DFT results

The reaction [C4H9S]* + Hf(MeCp)2Me(OMe) → Me* + [C4H9S]Hf(MeCp)2(OMe) (Hf(MeCp)2Me(OMe) = methoxo(methyl)bis(methylcyclopentadienyl)hafnium) at a full inhibitor layer of butanethiol (bound by BuSH + OH* → C4H9S* + H2O; 3.3 per nm²) on amorphous HfO$_2$ with 6.7×10¹⁴ OH/cm² (surface cell area 1.19 nm², p = 10 Pa) was studied in transition-state theory on ωB97M-V//r2SCAN+rVV10 (remark: not checked against measurements; one patch of a glass that a learned potential made; with estimated vibrations), where its log10 of the net rate per site in s⁻¹ at 150 °C, ignoring competing reactions equals -9.5, its log10 of the net rate per site in s⁻¹ at 250 °C, ignoring competing reactions equals -8.6 and its log10 of the net rate per site in s⁻¹ at 350 °C, ignoring competing reactions equals -7.9. Within r2SCAN+rVV10, SiO$_2$ (amorphous, OH-terminated, rearranged) with F substituted for OH at an areal density of 2.8 nm⁻² (simulation cell with a 1.45 nm² cross-section parallel to the surface) (remark: one patch of a glass that a learned potential made) is found to have a number of broken back bonds per cell of 0.0. Within PBEsol ΔSCF on r2SCAN+rVV10 geometries, a C atom (bonded to 3 H and O) of intact adsorbed MeOH on structurally distorted (100)-oriented cubic TaN with a bare surface (adsorbate coverage of 0.65 per nm²) (remark: not checked against measurements; the thin slab distorts; the surface is metastable, as it has a lower form; the slab is probably too thin, so it may be 0.4 eV off) is found to have a core-level C 1s binding-energy shift (relative to C bonded to 3 H and O in gaseous MeOH, after adding the adsorbate-free surface's work function) of -1.52 eV. A surface Cl atom (bonded to Si; level with the surface's top heavy atom; one of 9 alike) of β-Si3N4(0001) with 6.0 Cl and 6.0 NH per nm² was studied in r2SCAN on r2SCAN+rVV10 geometries, where its Q$_{Bader}$ of Cl (ground state) equals -0.76 e and its final-state partial charge on Cl from Bader analysis, including the charge of the core hole equals 0.01 e. the gas-phase dissociative ionization e⁻ + HfCpF → HfCp⁺ + F + 2 e⁻ was studied in ωB97M-V//ωB97X-D3(BJ) (remark: not checked against measurements; spin-contaminated; a ground state's spin is unsure), where its E$_{th}$ (thermochemical, 0 K) equals 12.90 eV. An O atom (bonded to 1 In and 2 Ga; 3.08 Å from the defect) at interstitial H (charge -1; as a hydroxyl; nearest metals Ga at 2.3 Å, Ga at 2.6 Å, Ga at 2.7 Å, In at 2.8 Å and Ga at 3.1 Å) in amorphous In-Ga-O with In:Ga = 1:2 was studied in DFT (r2SCAN) (remark: such values missed their lab check; a learned potential made the glass; metals trap two of the electrons, and in HSE06 such forms are almost never as stable as charge +1; includes a lasting rearrangement of the glass), where its electric quadrupole coupling constant C_Q of the O-17 nucleus equals 5.10 MHz and its asymmetry parameter η of the electric field gradient tensor equals 0.43. the fcc Cu(111) / D019 Al3Y(0001) junction (stacking from bottom to top, 19:3 coincidence cell, strain ≤ 0.5%, close-packed rows rotated by 7° from one crystal to the next) was studied in LAK + Landauer transport (remark: the same calculation in r2SCAN missed its lab check on sharp joins of pure metals; an idealized interface), where its AR equals 1.13 fΩ m², its 1 − T̄ for electrons incident from the lower Cu (T̄ = mean transmission probability) equals 63.9 %, its mean reflection probability, electrons incident from upper Al$_3$Y equals 27.1 % and its Landauer G/A equals 0.4024 ×10¹⁵ S/m². Sc-doped tetragonal (P42/nmc) Hf$_{0.5}$Zr$_{0.5}$O$_2$ with Sc on 6.25% of cation sites and compensating vacancies on 1.56% of O sites (zero stress, one Hf$_{15}$Zr$_{15}$Sc$_2$O$_{63}$ special quasirandom structure (SQS)) was studied in DFT (r2SCAN) (remark: not checked against measurements), where its shortest pseudocubic lattice parameter equals 5.077 Å, its intermediate-length cell edge in the pseudocubic setting equals 5.079 Å and its largest of the three pseudocubic cell lengths equals 5.191 Å. polar orthorhombic (Pca21) HfO$_2$ with In on 12.5% of the cation sites and compensating vacancies on 3.12% of the O sites (no applied stress, one quasirandom Hf$_{28}$In$_4$O$_{62}$ supercell, single-domain homogeneous reversal by way of the T phase (P4_2/nmc)) was studied in DFT-LDA (remark: not checked against measurements; the tetragonal structure is no minimum here, so the path may pass by others), where its energy barrier to polarisation reversal, ΔE$_b$ equals 60.0 meV per formula unit, its reaction energy of polarization switching, E$_{final}$ − E$_{initial}$, without dopant rearrangement equals 36.4 meV per formula unit and its c-axis spontaneous polarization, half the polarization change on switching equals 45.2 μC/cm². the Langmuir–Hinshelwood step cyclo[CCH(O)CH$_2$CH$_2$CHCHCH$_2$CH$_2$](a) + O(a) → cyclo[CCH(O)CH$_2$CH$_2$CCHCH$_2$CH$_2$](a) + OH(a) over Ir(111) was studied in rev-vdW-DF2 (remark: this method missed its lab check), where its reaction barrier referenced to the separately adsorbed reactants equals 1.39 eV. the reaction cyclo[C(CCH)CHCHCHCHCH]* → cyclo[C(CCH)CCHCHCHCH]* + H* on Mo(110) precovered with 10.7 O per nm² (1.12 nm² of surface per periodic cell) was studied in harmonic transition-state theory on optB88-vdW//rev-vdW-DF2 (remark: the same calculation in rev-vdW-DF2 missed its lab check on clean surfaces' barriers; the layer rearranges into a higher form than its reference, and a lower one may exist; the layer rearranges into a lower form than its reference; the layer has a lower arrangement that the search missed), where its base-10 logarithm of the per-site reverse rate constant in s⁻¹ at 300 °C and unit coverages equals 3.9. the Hf(OH)$_3$-NH$_2$ + HCl reaction in water (Hf–N cleavage, cluster model of an oxidized Hf nitride surface) (microsolvated by 3 additional H2O, c(preassociated etchant) = 1 mol/L, entering ligand first adds to the metal center) was studied in r2SCAN-D4/SMD//B3LYP-D4 (remark: this method missed its lab check; the metal has fewer neighbors than in many solids, so may react far more easily than its film; the metal may hold too few waters; ωB97M-V's barriers on metals are below measured ones), where its overall free-energy barrier ΔG‡ (25 °C, largest climb from the reactants or any earlier minimum) equals 60.1 kJ mol⁻¹ and its log10(k$_{Eyring}$/s⁻¹) per bond at 25 °C with 1 mol/L pre-associated etchant equals 2.3. Within DFT (r2SCAN), a free-standing 0.62 nm thick (111) film of Cu (space group Fm-3m) (3 atomic layers, with 9 O atoms/nm² adsorbed in an ordered layer on the top face) (remark: magnetic here, unlike the bulk, perhaps spuriously; functionals differ widely on its moments) is found to have an electronic density of states D(E$_F$) per atom of the conducting material of 0.379 states/(eV atom). Within RPBE on rescaled rev-vdW-DF2 geometries, Ga substituting for one Sc atom at a depth of 2.6 Å in Al/Sc-terminated Al$_3$Sc(111) (remark: the same calculation in rev-vdW-DF2 missed its lab check on pure metals) is found to have an energy change on replacing one scandium atom with gallium drawn from gaseous GaH$_3$ less 3/2 H$_2$, the removed atom going to solid scandium of 0.93 eV and an energy of the impurity at this site relative to the same kind of site 4.9 Å deep (negative means more stable here) of -0.48 eV. Ti(CH$_2$)Cl$_3$ on Si-terminated C54-TiSi$_2$(111) was studied in rev-vdW-DF2, where its total net Bader charge summed over the adsorbate atoms equals -1.07 e, its ΔΦ$_{ads}$ at an area of 1.36 nm² per adsorbate equals 0.55 eV and its largest harmonic frequency of the adsorbed species equals 3014 cm-1. Within rev-vdW-DF2 on r2SCAN+rVV10 geometries, the reaction Si-O + H2O → Si-OH + H-O of one molecule with one Si-O bond in Al$_2$SiO$_5$ (amorphous) (attack on the Si of one SiO4 unit, at a 1.61 Å bond selected for a low-lying product, leaving O shared by 1 Si and 1 Al at an angle of 113°) (remark: barely checked against measurements; a learned potential made the glass; other bonds change too; probably about 0.2 eV too low, to judge by coupled cluster on molecules; the search is unsure in glasses with a metal; the highest of 2 saddles; a higher saddle may lie on the way) is found to have a TS energy (relative to the isolated molecule and bare glass) of 0.29 eV.